According to r2SCAN+rVV10, the band of the Mo-O stretch of O bonded to Mo (the lower in wavenumber of 2 such; one mode per cell) at the reacting site after the step O-SiMe3* + MoO2Cl2 → O-MoO2Cl* + SiMe3Cl (earlier: SiMe3(NMe2) binds at O-H and loses NMe2 as HNMe2) on hydroxylated (101) face of α-cristobalite SiO2 with 4.9 OH nm⁻² present as single silanols (1.6 nm² cell) (remark: the product may have lower forms) has a mean length of the stretching bonds of 1.695 Å, a Cartesian force constant between the bond's two atoms (along the bond) of 47.2 eV/Å² and a share of the named motion in the band of 78 %.